Formula	Case	Method	Length of the newly formed Sn–O bond in the product [angstrom]	Length of the newly formed Si–O bond in the product [angstrom]
H-terminated Si(100)-(2×1) (one H per dimer atom)	etch step (*Si)2(*SiH)SnH + H2O2(g) → (*Si)2SnH(OH) + *SiH(OH) (H2O2 breaking the Sn-Si dimer bond; Sn in place of the reacting Si atom), 1.18 nm² supercell	r2SCAN+rVV10	2.09	1.68